Calculated properties

Task: estimate the PBEsol result for a sheet of SnSe (+2.4% biaxial strain in its plane).
Answer: ionisation energy 4.7 eV

Task: estimate the LDA result for a sheet of GeSb2Se4 (remark: doubtful).
Answer: ionisation energy 5.7 eV

Q: What does HSE06@PBE give for a sheet of GeSb2Se2Te2 (+1.5% uniaxial strain along the shortest lattice vector) (remark: doubtful)?
A: The ionisation energy is 6.2 eV.

Task: estimate the PBE0@PBE result for a sheet of ordered MoS1.5Se0.5 (remark: doubtful).
Answer: ionisation energy 6.5 eV

Q: What does r2SCAN give for a sheet of arsenic triselenide (As2Se3) (biaxial strain ε_∥ = +2.4%) (remark: doubtful: it relaxed to a cell whose proportions differ from the given one's by over 8%)?
A: The ionisation energy is 5.9 eV.

Q: What does PBE0@PBE give for a sheet of gold(I) bromide (AuBr) (biaxial strain ε_∥ = -1%)?
A: The ionisation energy is 6.4 eV.

Q: What does PBE+D3(BJ) give for a sheet of gallium selenide (GaSe)?
A: The ionisation energy is 5.9 eV.

Task: estimate the PBE result for a sheet of vanadium diselenide (VSe2).
Answer: ionisation energy 5.4 eV

Task: estimate the LDA result for a sheet of CdTeMoO6 (biaxial strain ε_∥ = +0.5%).
Answer: ionisation energy 8.1 eV

Q: What does LDA give for a sheet of Bi2S3 (+6% uniaxial strain along a shortest lattice vector, other dimensions held)?
A: The ionisation energy is 6.5 eV.

Task: estimate the PBEsol result for a sheet of SnPt4Se10 (biaxial strain ε_∥ = +2%).
Answer: ionisation energy 5.5 eV

Task: estimate the PBEsol+U result for a sheet of CdMnCl4 (biaxial strain ε_∥ = +1.2%).
Answer: ionisation energy 7.4 eV

Task: estimate the PBEsol+U result for a sheet of CaH2O2.
Answer: ionisation energy 4.8 eV

Q: What does HSE06@PBE give for a sheet of CaH4ZnO4?
A: The ionisation energy is 5.9 eV.

Q: What does r2SCAN give for a sheet of ordered AlSe0.5S0.5 (biaxial strain ε_∥ = +1%)?
A: The ionisation energy is 6.1 eV.

Task: estimate the PBEsol result for a sheet of ordered As2Se1.5S1.5 (+4% uniaxial strain along the shortest lattice vector) (remark: doubtful).
Answer: ionisation energy 5.5 eV

Q: What does rSCAN give for a sheet of titanium disulfide (TiS2) (cell parameters taken from HfS2)?
A: The ionisation energy is 6.7 eV.

Q: What does r2SCAN give for a sheet of Sr5SnO6 (remark: doubtful)?
A: The ionisation energy is 1.6 eV.

Task: estimate the optB88-vdW result for a sheet of Sn3Ge5S3Se5 (remark: doubtful).
Answer: ionisation energy 5.1 eV

Q: What does TPSS give for a sheet of SiPH6F (remark: doubtful)?
A: The ionisation energy is 7.1 eV.

Task: estimate the HSE06@PBE result for a sheet of Sn3Se5S (remark: doubtful).
Answer: ionisation energy 6.5 eV

Task: estimate the MS2 result for a sheet of CaZnBr4.
Answer: ionisation energy 7.5 eV

Q: What does HSE06@PBE give for a sheet of Hf2ZrS2Se4?
A: The ionisation energy is 6.3 eV.

Task: estimate the r2SCAN result for a sheet of SnPtS4.
Answer: ionisation energy 6.4 eV

Q: What does r2SCAN give for a sheet of ordered W0.5Mo0.5SSe (+3.2% uniaxial strain along the shortest lattice vector)?
A: The ionisation energy is 5.7 eV.

Task: estimate the LDA+U result for a sheet of MnCl3.
Answer: ionisation energy 7.1 eV

Task: estimate the PBE+D4 result for a sheet of Ga3Se2S (biaxial strain ε_∥ = +3%).
Answer: ionisation energy 5.8 eV

Task: estimate the PBE0@PBE result for a sheet of ordered Hf0.5Zr0.5SSe (biaxial strain ε_∥ = +1.5%).
Answer: ionisation energy 6.9 eV

Task: estimate the PBE+D3 result for a sheet of SnP2S6 (biaxial strain ε_∥ = +4%).
Answer: ionisation energy 6.5 eV

Task: estimate the PBE result for a sheet of MoSeTe (remark: doubtful).
Answer: ionisation energy 5.5 eV

Q: What does PBE give for a sheet of WSSe (-2% biaxial strain in its plane) (remark: doubtful)?
A: The ionisation energy is 5.0 eV.

Q: What does PBEsol give for a sheet of BiSbTe3?
A: The ionisation energy is 5.2 eV.